Simulation summary

Crystal; Space group; System; Functional; Remark; Result
thallium indium disulfide-III (0001) surface; -; -; r2SCAN meta-GGA; may be polar; surface energy per unit area 0.64 J m⁻²
rubidium chromate (Rb2CrO4); Pnma; (2 1 0) face, without spin polarization; r2SCAN meta-GGA; -; surface energy per unit area 0.30 J m⁻²
Pd7 Ti3 (1 0 0) surface; C2/m; -; r2SCAN meta-GGA; -; work function φ 3.61 eV
Ga5 N1 Sr6 (10-14) surface; R-3c; -; RPBE; -; E_ads(N) from RPBE -0.42 eV